[PET-OMat-S (machine-learned potential)] Mg2 S6 Sc1 Ta1 [Fm-3m]: average volume per atom = 22.9 Å3/atom
[MACE-MPA-0+D3(BJ) (machine-learned potential)] 2H-tin(IV) sulfide [P-3m1], (0001) plane strained biaxially by +1%, remaining dimensions unchanged: lowest zone-center optical phonon frequency (negative if imaginary) = 198.6 1/cm
[PET-OMat-S (machine-learned potential)] In4Al3P3As4 [R3m], +1% biaxial strain in the (0001) plane: energy relative to the unstrained structure = 2.009 meV atom⁻¹, average in-plane stress (tensile positive) = 1.235 GPa
[SevenNet-0 (machine-learned potential)] Mg1 O2 Zn1 [Cm], ordered, space group Cm: ΔE relative to the Pm configuration = -0.659 meV atom⁻¹
[PET-OMAD-S (machine-learned potential)] NiAs-type aluminum arsenide: relative energy vs. the sphalerite-type polymorph = 169.2 meV atom⁻¹
[DFT (PBE)] F3 Li1 V1 [R-3]: net magnetization = 0.00 μ_B/atom
[r2SCAN+D3(BJ)] Ga1 In1 Se2 [R3m], under 4 GPa pressure: calculated direct band gap = 0.986 eV
[DFT (PBE)] Hf1 O4 V1 [P4/mmm], under 9 GPa pressure: average DOS within approximately ±0.2 eV of the Fermi level = 0.271 states/eV per atom, spin polarization near the Fermi level = 100 %, largest local spin magnetic moment μ_spin = 1.219 μ_B
[DFT (PBEsol)] Ge2 Ti1 Zr1 [Pmma], (001) in-plane biaxial strain of -2%: cell length a = 7.437 Å, unit-cell parameter b = 3.745 Å, unit-cell parameter c = 4.840 Å, ρ = 7.005 g cm⁻³, ⟨dNN⟩ = 2.643 Å, smallest first-neighbour distance of titanium = 2.643 Å
[PET-MAD-S 1.6 (machine-learned potential)] S1 Se1 Zn2 [Ima2]: enthalpy of formation = -0.94 eV per atom
[DFT (PBE)] cubic potassium tetrahydroborate [F-43m]: direction-averaged hole mass mh (harmonic mean) = 1.678 m₀
[r2SCAN+SOC] B1 In1 N1 Sb1 [P3m1], (0001) in-plane biaxial strain of -1.2%: average DOS within approximately ±0.2 eV of the Fermi level = 0.111 states/eV per atom
[LAK] LaScAl2O6 [R32]: electron effective mass m* = 2.15 m₀
[DFT (PBEsol)] Mn1 Te2 Zn1 [P-4m2], (001) in-plane biaxial strain of +0.75%: cell length a = 4.317 Å, unit-cell parameter c = 6.134 Å, ρ = 5.455 g cm⁻³, ⟨dNN⟩ = 2.643 Å, smallest first-neighbour distance of tellurium = 2.639 Å, longest Te bond length in the first coordination shell = 2.657 Å
[DFT (PBEsol)] Al2 Th3 [P4/mbm]: average DOS within approximately ±0.2 eV of the Fermi level = 1.146 states/eV per atom, Voigt–Reuss–Hill shear modulus = 37.33 GPa, VRH-averaged elastic modulus E = 95.16 GPa, elastic modulus C11 = 117.3 GPa, elastic modulus C12 = 67.45 GPa, elastic modulus C13 = 49.35 GPa
[SCAN] pyrite-type ruthenium(IV) oxide: average DOS within approximately ±0.4 eV of the Fermi level = 0.520 states/eV per atom